First-principles data

[r2SCAN] Si at the Σ27(115)[1-10] STGB in fcc Cu, solute on the Cu site 0.3 Å away from the interface plane, boundary area of 1.00 nm² per solute atom (remark: this method missed its lab check): energy change on moving the solute from a substitutional site in bulk Cu to the segregation site = -0.06 eV